formula, space group, theory, hole-polaron mass m_pol [m_0]
tetragonal spinel LiZnNbO4, P4322, DFT (r2SCAN), 7.7
TlC3H2S, No. 2, DFT (r2SCAN), 3.7
Nb2PS10, No. 18, r2SCAN+rVV10 and r2SCAN, 3.0
Sm3(BO3)S3, No. 2, DFT (r2SCAN), 1.3
Cd3BeO4, No. 31, DFT (r2SCAN), 2.5
Li2BeSiO4, C2221, DFT (r2SCAN), 9.5
CaAlSiN3, P21, DFT (r2SCAN), 3.9
Sr2Ca2Sb2S, No. 139, r2SCAN+rVV10 and r2SCAN, 0.84
double half-Heusler Ti2Ni2InSb, -, DFT (r2SCAN), 1.5
Ca3BCNCl2, Pnma, DFT (r2SCAN), 6.5
KCuSe, No. 194, DFT (r2SCAN), 0.57
wurtzstannite Cu2HgGeS4, -, DFT (r2SCAN), 0.84
ordered InAs0.25P0.75, No. 38, r2SCAN+rVV10 and r2SCAN, 0.44
Li3Ba2TaN4, No. 15, DFT (r2SCAN), 7.9
La3BeInS7, P63, DFT (r2SCAN), 2.4
Bi2GeSe4, No. 160, r2SCAN+rVV10 and r2SCAN, 0.57
Zn2GeSe4, No. 82, DFT (r2SCAN), 0.68
Au2(SeO3)2(SeO4), Cmc21, r2SCAN+rVV10 and r2SCAN, 6.8
BAsO3, No. 14, r2SCAN+rVV10 and r2SCAN, 9.7
K3BiAs6Se12, P-3, r2SCAN+rVV10 and r2SCAN, 1.9
LaYGa2O6, No. 26, DFT (r2SCAN), 10
CuIn3Se5, No. 1, r2SCAN+rVV10 and r2SCAN, 0.63
MgZnSe2, Pmn21, r2SCAN+rVV10 and r2SCAN, 1.3
GeB4O7, No. 31, DFT (r2SCAN), 5.1
thoreaulite (SnTa2O6), -, DFT (r2SCAN), 2.9
Bi4MgO9, P2/c, DFT (r2SCAN), 5.4
CdIn2SiAs4, I-42m, r2SCAN+rVV10 and r2SCAN, 0.41
kesterite Ag2ZnGeS4, No. 82, DFT (r2SCAN), 1.0
AgRhSnS4, No. 74, DFT (r2SCAN), 1.0
Ba2TiSe4, No. 11, r2SCAN+rVV10 and r2SCAN, 2.5
CuVO4, No. 74, r2SCAN+rVV10 and r2SCAN, 5.8
PtSiS, No. 29, DFT (r2SCAN), 0.49